Calculations on ordered Cd0.5Zn0.5Te (P-4m2) with r2SCAN+rVV10 yield a compliances at 0 K (S11 + S12) of 19.6 1/TPa, a compliances at 0 K (S13) of -12.1 1/TPa and a compliances at 0 K (S33) of 30.8 1/TPa. Calculations on mackinawite (FeS) (P4/nmm) with r2SCAN+rVV10 yield a compliances at 0 K (S11 + S12) of 9.06 1/TPa, a compliances at 0 K (S13) of -5.00 1/TPa and a compliances at 0 K (S33) of 41.5 1/TPa. Calculations on orthorhombic SrRuO3 with r2SCAN meta-GGA yield a compliances at 0 K (S11) of 5.29 1/TPa, a compliances at 0 K (S22) of 4.25 1/TPa, a compliances at 0 K (S33) of 5.68 1/TPa, a compliances at 0 K (S12) of -0.81 1/TPa, a compliances at 0 K (S13) of -2.43 1/TPa and a compliances at 0 K (S23) of -1.65 1/TPa. With r2SCAN+rVV10, we obtain for Bi2MnTe4 (R-3m) a compliances at 0 K (S11 + S12) of 13.6 1/TPa, a compliances at 0 K (S13) of -7.08 1/TPa and a compliances at 0 K (S33) of 34.8 1/TPa. Calculations on rhombohedral Ca3SiO5 (R3m) with r2SCAN meta-GGA yield a compliances at 0 K (S11 + S12) of 4.20 1/TPa, a compliances at 0 K (S13) of -1.45 1/TPa and a compliances at 0 K (S33) of 6.97 1/TPa. Calculations on V3B4 (Immm) with r2SCAN meta-GGA yield a compliances at 0 K (S11) of 1.64 1/TPa, a compliances at 0 K (S22) of 2.22 1/TPa, a compliances at 0 K (S33) of 1.62 1/TPa, a compliances at 0 K (S12) of -0.41 1/TPa, a compliances at 0 K (S13) of -0.15 1/TPa and a compliances at 0 K (S23) of -0.41 1/TPa. With r2SCAN+rVV10, we obtain for hexagonal Sb2Te (P-3m1) a compliances at 0 K (S11 + S12) of 13.7 1/TPa, a compliances at 0 K (S13) of -10.0 1/TPa and a compliances at 0 K (S33) of 44.9 1/TPa. With r2SCAN meta-GGA, we obtain for MoP (P-6m2) a compliances at 0 K (S11 + S12) of 2.57 1/TPa, a compliances at 0 K (S13) of -0.76 1/TPa and a compliances at 0 K (S33) of 2.43 1/TPa.